Calculated properties

| compound | case | functional | remark | average formation energy per adsorbate at a coverage of 0.8 nm⁻², relative to gas-phase CH4 and H2 [eV] | average formation energy per adsorbate at a coverage of 4.1 nm⁻², relative to gas-phase CH4 and H2 [eV] |
|---|---|---|---|---|---|
| C/Ni2Al3(10-11) adlayer system with atomic C on the Al termination | surface cell area 1.21 nm² | r2SCAN+rVV10//rev-vdW-DF2 | not checked against measurements | 1.06 | 1.55 |